DFT results

Q: What does HSE06 hybrid DFT give for a 2D sheet of In2Ga2Te2SeS (remark: doubtful: it includes the strain energy of another functional's geometry)?
A: The ΔE_mix vs. isostructural 2D In4Te2SeS and 2D Ga4Te2SeS is 9.275 meV per atom.